* Pt2NiCd (space group C2/m, monoclinic): PET-OMat-S (machine-learned potential) ΔEf -0.12 eV atom⁻¹
* Sr2RuNbO6 (space group I4/m, tetragonal), biaxially strained by +1.6% in the (001) plane, cell otherwise fixed: PBEsol near-Fermi-level density of states (DOS, window half-width ≈ 0.2 eV) 0.340 states/eV per atom, spin polarization P close to the Fermi level -72.58 %, largest on-site spin moment 0.750 μB, strain energy 7.401 meV/atom, avg. in-plane stress (+ = tension) 6.236 GPa
* Fe2Ni (space group Fd-3m, cubic): PBE near-Fermi-level density of states (DOS, window half-width ≈ 0.2 eV) 0.858 states/eV per atom, spin polarization P close to the Fermi level -20.99 %, largest on-site spin moment 2.108 μB
* Al3NAs2 (space group P3m1, trigonal): LDA ΔEf -0.53 eV atom⁻¹
* HgCd3S3Se (space group P3m1, trigonal): PET-OMat-S (machine-learned potential) c44 14.66 GPa
* NbWS3Se (space group C2/m, monoclinic), -1.5% isotropic strain within the (100) plane: GFN1-xTB (tight binding) calculated electronic band gap 0.00 eV
* BaMnPbBi (space group Imm2), +1.2% uniaxial strain along [001]: PBE longest Ba bond length in the first coordination shell 4.093 Å, mean lateral strain ε_lat -0.399 %
* Pd3Cu3Sn2 (space group R-3m, rhombohedral), under 16 GPa: PBE near-Fermi-level density of states (DOS, window half-width ≈ 0.2 eV) 0.283 states/eV per atom
* AlAs, constrained to the AlP lattice: HSE06 calculated Eg (direct) 4.030 eV [measured: unstrained AlAs (F-43m): smallest direct gap 2.9 eV (300 K)]
* Ca2CuS3 (space group P-6, hexagonal): PBE D_calc 2.401 g/cc, nearest-neighbor distance averaged over all atoms 2.398 Å, lattice parameter along the a axis 6.827 Å, unit-cell edge length c 4.110 Å, mean distance between the Ca site and its first-shell neighbors 2.802 Å
* ZnSiN2 (space group P3m1), +0.8% uniaxial strain along [1-100]: PBEsol strain energy 0.515 meV/atom, uniaxial stress (tension positive) 2.080 GPa
* HfZrTi2Si4 (space group Pm, monoclinic), +2.25% isotropic strain within the (010) plane: PBEsol longest Hf bond length in the first coordination shell 2.909 Å, out-of-plane strain ε⊥ for the (010) orientation -1.698 %
* Cd3SSe2 (space group Immm, orthorhombic): LDA ΔEf -0.49 eV atom⁻¹
* CoNiAl2 (space group Cmmm, orthorhombic), +1% isotropic strain within the (001) plane: PBEsol near-Fermi-level density of states (DOS, window half-width ≈ 0.2 eV) 0.592 states/eV per atom, strain energy 1.511 meV/atom, avg. in-plane stress (+ = tension) 2.329 GPa
* alpha-Bi2SeO5 (space group Aem2, orthorhombic): LDA CBM effective mass 0.58 m_0
* Pb3SSe2 (space group P-3m1, trigonal): PBE (remark: without LO-TO splitting) highest optical phonon frequency at Γ 194 cm-1